First-principles data

[r2SCAN+rVV10] Mo(110), with half a layer of O in threefold hollows (2×1), surface Mo atom (bonded to H, O and 10 Mo, and to O of the adsorbate; 1.1 Å below the adsorbate-free surface's top heavy atom) beside the adsorbed product of the step MeOH → OMe* + H* (MeOH dissociates at a bond to H), coverage 0.89 per nm² (remark: the product may have lower forms): bond length Mo-H = 1.85 Å, bond length Mo-O = 2.09 Å, shortest bond length Mo-Mo = 2.64 Å, longest bond length Mo-Mo = 3.25 Å, bond length Mo-O (to the adsorbate) = 2.22 Å